Computed values

[DD-RSH-CAM] ordered Ge0.25Si0.75 in P-4m2, F_i center, alloy with ordered site occupancies (remark: a lower state may be missing; this method missed its lab check): maximum stable charge state = 1 e, lowest stable net charge = -1 e
[r2SCAN+rVV10//rev-vdW-DF2] adsorbed SiH3Cl on Cu(111) (remark: the same calculation in rev-vdW-DF2 missed its lab check): adsorbate binding energy (negative = attractive) = -0.80 eV, formation energy relative to SiH4(g), HCl(g) and H2(g) = -1.59 eV
[binary-encounter-Bethe (BEB) theory on Hartree-Fock orbitals with an ωB97M-V threshold] gaseous BMe2(OAc), name: (acetato)dimethylborane (remark: not checked against measurements): maximum total electron-impact ionization cross section = 14.0 Å², electron energy at which the ionization cross section peaks = 84 eV
[r2SCAN+rVV10] H-free a-SiO_xC_y with 9 at.% C (cell composition Si42C10O64), reaction Si-O + HF → Si-F + H-O of one molecule with one Si-O bond, pre-reaction complex at a representative 1.61 Å Si–O bond, attacked Si coordinated by 4 O, leaving O by 2 Si at 122° to that bond (remark: the glass is a bond-switching model): Bader charge on the attacked Si atom = 3.24 e, net atomic charge of the leaving O from Bader analysis = -1.62 e, Bader charge of the fluorine from the molecule = -0.78 e, QTAIM charge of the transferred H atom = 0.75 e
[r2SCAN+rVV10] a-Na2Si2O5 (remark: a learned potential made the glass): density = 2.49 g/cm^3
[r²SCAN] GaN, (B_Ga–V_Ga) defect complex, charge -3, C1 symmetry, local vibrational mode: the highest of 6 found about its light atoms, mainly a stretch of N-B (remark: the defect has a further local mode, which wasn't calculated; further local modes may be missing): harmonic frequency ω = 943 cm-1, ω_harm (defect B: ¹¹B → ¹⁰B) = 966 cm-1, ν̃_harm (¹⁴N → ¹⁵N at an N 1.51 Å from the defect B) = 929 cm-1
[HSE] interstitial F in amorphous InGaZnO4 of low density (5.53 g/cm³), at a site where it rests at charge -1 as a fluoride ion, with F bonded to Zn at 1.98 Å, In at 2.09 Å, Fermi level at the conduction band minimum, against ½F2 (remark: a learned potential made the glass; not checked against measurements; one site in one model): E_f (q = -1) = -3.70 eV
[r²SCAN] Ge-doped GaAs (F-43m, 8.1×10²⁰ cm⁻³, 3.7% of As sites substituted), periodic neutral impurities, r2SCAN lattice of the undoped host, spin-orbit coupling neglected (remark: the same calculation in HSE06 missed its lab check): doping-induced increase in optical bandgap = 0.387 eV, optical (conductivity) effective mass of holes = 0.411 m₀, unscreened plasma frequency = 1.65 eV